Within HSE06-D3(BJ)//r²SCAN+rVV10 with a ωB97M-V cluster correction, the reaction O-H* + BCl3 + NMe3 → O-BCl2* + NMe3·HCl (first ligand exchange) on α-cristobalite SiO2(101) with a single-silanol density of 4.9 nm⁻² (simulation cell of area 1.63 nm²) (remark: not checked against measurements) is found to have an E_coads of both molecules prior to reaction, negative for binding of -2.24 eV. Within RPBE//r²SCAN+rVV10, the etch step (*Ge)GeH2F + HF(g) + H2O(g) → *GeH + GeH2F2(g) + H2O(g) (HF breaking the last Ge-Ge back bond, with H2O as the proton's relay) on H-Ge(111) surface with each top Ge atom singly terminated (in-plane cell area of 1.25 nm²) (remark: not checked against measurements) is found to have a total adsorption energy of the two co-adsorbed reactants (negative for exothermic adsorption) of -0.35 eV, an energy of the separated products relative to the separated reactants of -0.25 eV, a reaction energy from separated reactants to adsorbed products of -0.10 eV and a ΔE_des for removal of both gas-phase products of -0.15 eV. The etch step *Ga + *OH + HF(g) + HF(g) → *Ga-F + HF(g) + H2O(g) (HF turning OH into H2O, with a second HF as the proton's relay) on (0001)-oriented GaN whose top Ga sites are 75% OH-covered and otherwise H2O-covered (cell area 1.05 nm²) was studied in HSE06-D3(BJ)//r²SCAN+rVV10 (remark: not checked against measurements; other bonds change too; the polar slab has an unscreened field; the surface is metastable, as it has a lower form), where its total adsorption energy of both molecules before reaction, negative if bound equals -1.22 eV.